{"formula": "tetragonal CaPt3Ga4", "sg": "#123", "xc": "PET-OMAD-S (machine-learned potential)", "bulk modulus [GPa]": 107}